DFT results

According to optPBE-vdW, hexagonal LiAgC2 (space group P-6m2) has a shear modulus (Hill average) of 18.18 GPa, a Young's modulus (Hill average) of 47.52 GPa, an elastic constant C11 of 36.92 GPa, an elastic constant C12 of 19.62 GPa and an elastic constant C13 of 3.12 GPa.
According to MACE-MPA-0 (machine-learned potential), rhombohedral PtIn2GeO6 (space group R3) (uniaxial [0001] strain of +2.4%) has a uniaxial stress, positive in tension of 2.890 GPa.